Computed values

Crystal & Space group & System & Functional & Remark & Energy relative to the Cm order with 75% unlike pairs [meV/atom] \\
\hline
Sn5Ge3 & Cm & Cm order with 50% unlike pairs & MACE-MPA-0 (machine-learned potential) & - & 18.81 \\
GeSiO4 & Cm, No. 8 & ordered, space group Cm, 25% unlike pairs & PBE & - & -0.421 \\
TaNbCN & Cm & Cm order with 62% unlike pairs & r2SCAN & doubtful: it includes the strain energy of another functional's geometry & -2.138 \\